Computed values

[PBEsol] SrOs2O6 in P-31m, +1% biaxial strain in the (0001) plane: lowest zone-center optical phonon frequency (negative if imaginary) = 103.3 cm-1
[PBEsol] Cu2HgIn2S5 in Cm: E_f = -0.45 eV atom⁻¹
[SevenNet-l3i5 (machine-learned potential)] CdSn4S5 in I4: mean atomic volume = 24.7 Å^3/atom
[HSEsol] ZnCo2In in P4/mmm: density of states within about 0.2 eV of the Fermi energy = 0.284 states/eV per atom, average Fermi velocity = 7.128 10⁵ m/s, polycrystalline shear modulus in the Voigt-Reuss-Hill approximation = 98.63 GPa, Hill Young's modulus EH = 249.7 GPa, Voigt-Reuss-Hill Poisson ratio ν_VRH = 0.266, polycrystalline P-wave velocity = 5.631 km s⁻¹